Simulation summary

formula, space group, functional, result
orthorhombic CdCu₂S₂Se₂Si, "Fmm2, orthorhombic", r²SCAN, S a-axis RMS displacement at 298 K 0.095 Å; rms displacement of S along the b axis at 298 K 0.100 Å; rms displacement of S along c at 298 K 0.099 Å
monoclinic Cu₂HgSeSiTe₃, "Cm, monoclinic", r2SCAN+rVV10, Cu a-axis RMS displacement at 298 K 0.131 Å; rms displacement of Cu along the b axis at 298 K 0.132 Å; rms displacement of Cu along c at 298 K 0.137 Å; Hg a-axis RMS displacement at 298 K 0.168 Å; rms displacement of Hg along the b axis at 298 K 0.138 Å; rms displacement of Hg along c at 298 K 0.149 Å